First-principles data

1. Fe4NiP in Cmmm: r2SCAN meta-GGA maximum magnetic moment on an individual atom 2.70 μ_B, net magnetization 1.87 T, absolute spin polarisation at the Fermi level 36 %, energy advantage of parallel spin alignment over the best alternative arrangement 55 meV per magnetic atom
2. CsCu2I3 in Cmcm: r2SCAN+rVV10 calculated minimum direct energy gap 2.67 eV
3. Cr2VO5 in Cc: r2SCAN+U (remark: the magnetic order is undecided) maximum magnetic moment on an individual atom 2.44 μ_B, energy advantage of parallel spin alignment over the best alternative arrangement 0.0 meV per magnetic atom
4. As2Ba3O8 in R-3m, gap: HSE06, wavelength: 589, thickness: 500: an independent-particle absorption spectrum (r2SCAN, shifted to HSE06's gap) reciprocal dispersive power 54.8